Computed values

With r²SCAN, we obtain for Ir2CrV (space group No. 123) a K_0 of 266 GPa.
With r²SCAN, we obtain for K2SiH2F4 (space group No. 12) a NN Si–H separation of 1.51 Å, a NN Si–F separation of 1.75 Å and a NN K–F separation of 2.73 Å.
Calculations on In2AuZr (space group No. 123) with r²SCAN yield a colour parameter L* of 78, an a* (CIELAB colour) of 0.00, a b* coordinate in CIELAB colour space of 0.00 and a C* (CIELAB color) of 1.
With r²SCAN+rVV10, we obtain for C6H6CdINO3 (space group No. 2) an elastic constant C44 of 8.2 GPa, an elastic constant C55 of 6.0 GPa, an elastic constant C66 of 11.5 GPa, an elastic constant C14 of -0.5 GPa, an elastic constant C15 of 0.7 GPa and an elastic constant C16 of -1.6 GPa.
With r²SCAN, we obtain for Sc4Sb3 (space group I-43d) (remark: metallic, and in good metals electrons carry most of the heat) a B/G of 1.90, a longitudinal sound velocity of 4.86 km s⁻¹, a transverse elastic wave velocity v_t of 2.70 km s⁻¹, an average sound velocity of 3.01 km s⁻¹, a characteristic Debye temperature Θ of 312 K and a minimum phonon thermal conductivity of 0.69 W/m·K.
With r²SCAN, we obtain for AuMg7 (space group No. 225) a σ_abs/V for a small spherical nanoparticle in water at λ = 400–700 nm of 6.9 μm²/μm³ and a σ_abs/V for a small spherical nanoparticle in water at λ = 700–1350 nm of 1.5 μm²/μm³.
With r²SCAN+rVV10, we obtain for UAs2O6 (space group No. 12) an energy above the convex hull of 23 meV/atom, a cohesion energy of 5.41 eV/atom, a D_calc of 6.55 g/cm^3 and a ΔH_f (incl. SOC) of -2.169 eV/atom.
Calculations on Bi2CoHo6 (space group No. 189) with r²SCAN+rVV10 yield a K_0 of 64 GPa.